r2SCAN meta-GGA gives ZnPd$_{2}$Ag [No. 225] (input structure in space group I4/mmm) a bulk modulus of 148 GPa.
rVV10 gives CdLi$_{2}$Si [No. 225] a bulk modulus of 41 GPa.